Task: estimate the DFT (PBEsol) result for a random distribution of silicon vacancies in dihafnium silicide [#140] (6.2 defects per 100 lattice sites, i.e. 19% of the Si sublattice).
Answer: r.m.s. atomic displacement √⟨u²⟩ relative to the lattice sites 0.05 Å and largest principal strain against the perfect crystal at equal volume (in any cell, uncertain by up to 2 points) 1.9 %

Task: estimate the DFT (PBEsol) result for a 3-atom Mo cluster on bare Si0.5Ge0.5(100), with buckled dimers (p(2×2)) (most stable structure located, not reacted with the substrate) (remark: the same calculation in r2SCAN+rVV10 missed its lab check; may include a change of the surface itself; an atom lies within the surface; rests on an intact structure that is metastable against reacting with the surface).
Answer: energy per atom relative to the bulk metal 1.50 eV and cluster binding energy per atom with respect to atoms in vacuum (> 0 if bound) 5.62 eV

Q: What does PBE0-D3(BJ)//ωB97M-V give for the gas-phase reaction Zr(NMe2)3(StBu) → Zr(NMe2)3(SH) + Me2C=CH2 (remark: not checked against measurements)?
A: The enthalpy of activation at 298 K (one step) is 215.7 kJ mol⁻¹.

Task: estimate the DFT (r2SCAN) result for an In atom (with a share of the trapped electrons; neighbours O at 2.11, 2.13 and 2.31 Å; nearest metal In at 2.95 Å; 3.27 Å from the defect) at interstitial H (charge -1; as a hydroxyl; nearest metals In at 2.4 Å, In at 2.6 Å, Zn at 2.6 Å, In at 2.6 Å and In at 3.3 Å) in amorphous mixed oxide of indium, gallium and zinc in the atomic proportions 2:1:1 (remark: not checked against measurements; a learned potential made the glass; it may ionize in a larger cell; metals trap two of the electrons, and in HSE06 such forms are almost never as stable as charge +1; without the cell's charged background, about 0.2 eV higher per unit of positive charge; with the core hole its sign may differ).
Answer: ΔE_B(In 1s, initial state) with respect to the pristine-film In average 0.40 eV and In 1s binding energy shift without final-state effects, relative to the same atom in the absence of the defect 0.16 eV

Q: What does rev-vdW-DF2 give for the reaction CpH* → (Cp)* + H* on Al/Sc-terminated Al3Sc(111) (remark: this method missed its lab check)?
A: The energy barrier for the surface reaction from the adsorbed initial state is 0.33 eV and the transition-state energy referenced to the vapour-phase reactant is -0.90 eV.

Task: estimate the r2SCAN+rVV10 result for the band of the bend of OH bonded to Si (mixed with the Si-O stretch of OH bonded to Si; 2 modes per cell) at the reacting site before the step O-HfCl3* + NH3 → O-HfCl2(NH2)* + HCl (earlier: HfCl4 binds at O-H and loses Cl as HCl) on SiO2(101) (α-cristobalite, 4.9 single silanols/nm²) (cell area 1.6 nm²) (remark: such values missed their lab check in r2SCAN+rVV10).
Answer: minimum harmonic wavenumber among the band's modes 877 cm^-1, highest harmonic normal-mode frequency within the band 911 cm^-1, band position in the harmonic approximation with the electric vector perpendicular to the surface 897 cm^-1 and harmonic frequency ω as probed by a surface-parallel IR field 910 cm^-1

Task: estimate the hybrid DFT (HSE06) result for Be on Si's site in 4H-SiC [P63mc] (on the hexagonal site of Si, net spin 2 μB at charge 0 and 1 μB at charge -1) (remark: the spin is unsure; the carrier changes its orbital on the way; from an extrapolated curve; such barriers missed their lab check, and real ones can be far lower).
Answer: classical hole capture barrier at charge -1 from the configuration coordinate diagram 0.00 eV and Marcus barrier for hole capture in charge state -1 0.00 eV

Q: What does DFT (r2SCAN) give for a Zn atom (bonded to 5 O; 2.58 Å from the defect) at interstitial H (charge -1; as H on metal; nearest metals Zn at 1.7 Å, In at 1.8 Å, Zn at 2.6 Å, Zn at 3.1 Å and Ga at 3.2 Å) in amorphous mixed oxide of indium, gallium and zinc in the atomic proportions 5:1:3 (remark: not checked against measurements; a learned potential made the glass; usually not the lowest form at this charge; without the cell's charged background, about 0.2 eV higher per unit of positive charge; with the core hole its sign may differ)?
A: The ΔE_B(Zn 1s, initial state) with respect to the pristine-film Zn average is -0.53 eV and the Zn 1s binding energy shift without final-state effects, relative to the same atom in the absence of the defect is 0.03 eV.

Task: estimate the scalar-relativistic CCSD(T) result for an isolated pair of neutral Al and Cd atoms (lowest electronic state found, spin-unrestricted) (remark: unlike r2SCAN's).
Answer: number of unpaired electrons (n_α − n_β) at r = 1.5 Å 1

Task: estimate the DFT (r2SCAN) result for an O atom (bonded to 2 In and 2 Ga; 3.59 Å from the defect) at an O vacancy holding one H (charge +1; as H on metal; the missing O was bonded to 2 In, 1 Ga and 1 Zn; nearest metals In at 2.1 Å, In at 2.3 Å, Ga at 2.3 Å, Zn at 3.0 Å and Zn at 3.4 Å) in amorphous mixed oxide of indium, gallium and zinc in the atomic proportions 2:1:3 (remark: such values missed their lab check; a learned potential made the glass; the sign means little, as η is near 1).
Answer: NQCC C_Q for ¹⁷O -1.59 MHz and asymmetry parameter of the nuclear quadrupole interaction 0.98

Task: estimate the hybrid DFT (HSE06) result for near-interfacial C-site Si in the SiO2/4H-SiC(11-20) system (0.3 Å into the 4H-SiC from interface 2, at a site bonded to 1 O + 3 Si) (remark: one site in one model; includes a wider rearrangement of the stack; its depth differs with its charge; this method missed its lab check; includes rebonding).
Answer: vertical charge transition level (charge +1 to +2) above the valence-band maximum of 4H-SiC 0.10 eV, E_relax after vertical transition (+1 → +2) 1.06 eV and ΔQ (+2/+1) 17.7 amu^½ Å

Task: estimate the PBEsol on r2SCAN+rVV10 geometries result for a Pca2_1 HfO2 (001) slab in vacuum (6 cation layers) (bulk polarization along c, both surfaces with 4 H2O adsorbed apiece per 26 Å² cell, surface polarity assigned as cleaved) (remark: not checked against measurements; the film left that phase as it relaxed, and what it became depends on the search).
Answer: surface excess energy per unit area relative to the parent crystal and gaseous H2O at 0 K, averaged over both sides -1.097 J/m2 and relative energy (references: bulk monoclinic P21/c and free H2O, 0 K) -239.1 meV per cation

Task: estimate the optB88-vdW//r2SCAN+rVV10 result for the reaction Ru(dmbd)(CO)3 → Ru(CO)3* + dmbd* (Ru(dmbd)(CO)3 = tricarbonyl(2,3-dimethylbutadiene)ruthenium) at a full inhibitor layer of acetic acid (bound by AcOH → C2H3O2* + ½ H2; 5.6 per nm²) on bare TiN(100) (1.78 nm² cell) (remark: not checked against measurements; from a constrained structure, not a true saddle).
Answer: TS energy relative to separated reactants 3.63 eV and change in transition-state energy due to the inhibitor (inhibited − uninhibited, most favorable site on each) 4.56 eV

Q: What does DFT (r2SCAN) give for a Zn atom (bonded to 4 O; 3.67 Å from the defect) at an O vacancy (charge +2; the missing O was bonded to 1 In and 1 Ga; nearest metals In at 2.4 Å, Ga at 2.5 Å, In at 3.0 Å, Ga at 3.3 Å and Zn at 3.3 Å) in amorphous InGaZnO4 with a low mass density of 4.75 g cm⁻³ (remark: such values missed their lab check; a learned potential made the glass; includes a lasting rearrangement of the glass)?
A: The QCC C_Q for Zn-67 is 19.0 MHz and the asymmetry parameter of the nuclear quadrupole interaction is 0.39.

Task: estimate the rev-vdW-DF2 result for coherently strained Os on Nb(110) (remark: the same calculation in r2SCAN+rVV10 missed its lab check on wetting; a stack has a lower form in a 2×2 cell).
Answer: formation energy per atom of monolayer 1 relative to the unstrained bulk metal (negative = wetting) 0.41 eV, formation energy per atom of monolayer 2 relative to the unstrained bulk metal 0.83 eV, formation energy per atom of monolayer 3 relative to the unstrained bulk metal 0.51 eV, Δγ = (E_ML/sub − E_sub − N E_bulk)/A 0.86 J/m2, binding energy per atom of the first monolayer relative to free atoms (positive = bound) 8.30 eV and energy of the substrate-capped first monolayer relative to the uncapped overlayer, per film atom -0.31 eV

Task: estimate the r2SCAN ΔSCF on r2SCAN+rVV10 geometries result for a C atom (bonded to H, 2 C and Ru, and to Ru of the surface; one of 2 alike) of intact adsorbed (benzene)(1,3-cyclohexadiene)ruthenium on clean Ru(0001) (at a coverage of 0.99/nm²) (remark: its lab check passed, but had no case like this; partly dissociated, with a bond stretched by over 18%; at best metastable, as a reacted form is lower).
Answer: C 1s binding energy (referenced to the Fermi level, calibrated to one measured line) 284.30 eV

Task: estimate the r2SCAN+rVV10 result for wurtzite GaN co-doped with Sr (8.33% of cation sites) and Ti (8.33% of cation sites) (fully relaxed Ga40Sr4Ti4N48 supercell, one special quasi-random structure) (remark: not checked against measurements).
Answer: a-axis lattice parameter 3.253 Å and c 5.237 Å

Task: estimate the RPBE result for the Σ3 (11-1)/(-1-15)[1-10] asymmetric tilt grain boundary in fluorite NiSi2 (remark: not checked against measurements).
Answer: grain boundary formation energy 0.494 J/m2

Task: estimate the HSE06-D3(BJ)//r2SCAN+rVV10 result for the reaction Co* + Cl* + CH4(g) → Co(CH3)* + HCl(g) at a top Co atom (originally bonded to 5 Cl) on CoCl2(10-14) (1.49 nm² cell) (remark: not checked against measurements; another spin state is close in energy).
Answer: reaction energy of the ligand's uptake 2.55 eV

Q: What does PBE0-D3(BJ)//ωB97X-D3(BJ) give for the gas-phase dissociative ionization e⁻ + Ti(OMe)4(OH2) → Ti(OMe)3(OH2) + OCH3⁺ (rearranged) + 2 e⁻ (remark: not checked against measurements)?
A: The thermodynamic threshold energy at 0 K is 11.09 eV.

Task: estimate the ωB97M-V//PBE0-D3(BJ) result for the gas-phase reaction NbI3 → NbI2 + I (remark: not checked against measurements).
Answer: bond strength as the dissociation enthalpy at T = 298 K 269.2 kJ mol⁻¹, reaction Gibbs energy, Δ_rG, at T = 298 K and p = 1 bar 233 kJ mol⁻¹, reaction Gibbs energy, Δ_rG, at T = 500 K and p = 1 bar 207 kJ mol⁻¹ and reaction Gibbs energy, Δ_rG, at T = 700 K and p = 1 bar 181 kJ mol⁻¹

Task: estimate the LC-ωPBE-D3(BJ)/SMD//B3LYP-D4 with no outer waters result for the aqueous conversion of [VOF3(OH)(H2O)]⁻ (distorted octahedral, singlet) to [VOF3(OH)]⁻ (square pyramidal, singlet) (liquid water as the balancing species) (remark: not checked against measurements).
Answer: ΔG°(25 °C) -12.5 kJ mol⁻¹

Q: What does DFT (LDA) give for antipolar orthorhombic Pbca HfO2 with a samarium cation fraction of 12.5% and a compensating oxygen-vacancy concentration of 3.12% of O sites (fully relaxed Hf28Sm4O62 supercell, one special quasi-random structure) (remark: not checked against measurements)?
A: The pseudocubic lattice parameter, shortest axis is 5.031 Å, the length of the middle pseudocubic axis is 5.079 Å and the longest pseudocubic lattice parameter is 5.167 Å.

Task: estimate the ωB97M-V//PBE0-D3(BJ) result for gaseous TaCl3 (remark: spin-contaminated; a ground state's spin is unsure).
Answer: energy of the triplet relative to the broken-symmetry singlet 8.2 kJ/mol

Q: What does PBE0-D3(BJ)/SMD//B3LYP-D4 with 12 explicit outer waters give for the aqueous equilibrium [Cu(H2O)6]²⁺ + C2H4O7P2⁴⁻ ⇌ [Cu(C2H5O7P2)(OH)(H2O)2]²⁻ + 3 H2O (ligand, in any protonation state: 1-hydroxyethane-1,1-diphosphonate) (remark: the same calculation in ωB97M-V/SMD missed its lab check; the method's mean absolute error on like measurements is 2.2 log units)?
A: The log10 of the stability constant at 25 °C is 17.3.

Q: What does ωB97M-V/SMD//B3LYP-D4 give for the aqueous cleavage of the B-O bond of B(OH)2-OSi(OH)3 (a cluster model of borosilicate glass) by HF with H3PO4 (associative mechanism, 3 additional explicit waters, preformed etchant complex at 1 mol/L) (remark: this method missed its lab check)?
A: The ΔG_PC relative to isolated reactants (T = 25 °C) is 21.2 kJ mol⁻¹.

Q: What does DFT (r2SCAN) give for an O atom (bonded to 2 In and 1 Zn at 1.92 to 2.10 Å) in amorphous mixed oxide of indium, gallium and zinc in the atomic proportions 3:1:1 (undefected host, quenched structure no. 4) (remark: such values missed their lab check; a learned potential made the glass)?
A: The NQCC C_Q for ¹⁷O is 4.40 MHz and the asymmetry parameter of the nuclear quadrupole interaction is 0.43.

Q: What does DFT (r2SCAN) give for a Zn atom (bonded to 4 O; 2.36 Å from the defect) at interstitial H (charge +1; as a hydroxyl; nearest metals Ga at 2.3 Å, Zn at 2.4 Å, Zn at 2.5 Å, Zn at 2.6 Å and In at 3.1 Å) in amorphous mixed oxide of indium, gallium and zinc in the atomic proportions 1:1:2 (remark: such values missed their lab check; a learned potential made the glass)?
A: The QCC C_Q for Zn-67 is -16.7 MHz and the asymmetry parameter of the nuclear quadrupole interaction is 0.36.

Q: What does RPA@PBEsol//r2SCAN+rVV10 give for the reaction HCl(g) → HCl(surface, split or whole) on Si(111) bearing one H per top Si atom, following adsorption of 5.2 HCl per nm² (1.15 nm² surface cell) (remark: r2SCAN+rVV10 missed its lab check on metals; a rebuilt layer, which a real surface needn't reach)?
A: The cumulative average reaction energy up to this coverage, starting from zero is -0.58 eV.

Q: What does r2SCAN-D4//ωB97X-D3(BJ) give for gaseous MgO (name: magnesium monoxide) (remark: not checked against measurements; not a one-electron transition, so may not be a spectrum's first strong band)?
A: The electron affinity (vertical) is 1.76 eV.

Q: What does rev-vdW-DF2//r2SCAN+rVV10 give for TMA adsorbed on Ge(100)-(2×1) with one H on each dimer atom (molecular adsorption, coverage 0.78 nm⁻²) (remark: not checked against measurements)?
A: The E_ads (vs. ½ Al2Me6) is -0.07 eV.

Task: estimate the DFT (LDA) result for wurtzite GaN with Sc on 37.5% of the cation sites (stress-free, one quasi-random Ga30Sc18N48 cell, uniform polarization reversal through the layered hexagonal structure).
Answer: P_s = ΔP/2 along the c axis 116.1 μC/cm²